Calculated properties

According to r2SCAN+rVV10//rev-vdW-DF2, an adlayer of MeCp on Si-terminated HfSi(210) (axes b < c < a) (slab area 2.14 × 10⁻¹⁴ cm² per cell) (remark: not checked against measurements) has an adlayer formation energy per adsorbate at 3.3/nm², with gaseous CH4 and H2 as reference states of 6.17 eV.
According to r2SCAN+rVV10//rev-vdW-DF2, CH3O* on Si/Ti-terminated Ti5Si3(0001) (slab area 1.44 × 10⁻¹⁴ cm² per cell) (remark: not checked against measurements; run without spin, with rev-vdW-DF2's change with spin added) has a ΔEf per adsorbate at θ = 6.9 nm⁻² (ref. CH4(g), H2O(g), H2(g)) of -0.47 eV, a ΔEf per adsorbate at θ = 8.3 nm⁻² (ref. CH4(g), H2O(g), H2(g)) of -0.31 eV and a ΔEf per adsorbate at θ = 9.0 nm⁻² (ref. CH4(g), H2O(g), H2(g)) of -0.16 eV.
According to optB88-vdW//rev-vdW-DF2, an adlayer of Me-amd on Al/Cu-terminated θ-CuAl2(101) (1.41 nm² cell, Me-amd: N,N'-dimethylacetamidinate) (remark: not checked against measurements; the surface itself rearranges; at best metastable in rev-vdW-DF2) has a ΔEf per adsorbate at θ = 3.6 nm⁻² (ref. CH4(g), NH3(g), H2(g)) of 2.96 eV.
According to RPBE//rev-vdW-DF2, NH2* on Al/Ru-terminated RuAl(110) (slab area 1.01 × 10⁻¹⁴ cm² per cell) (remark: not checked against measurements) has an adlayer formation energy per adsorbate at 13.8/nm², with gaseous NH3 and H2 as reference states of 0.51 eV.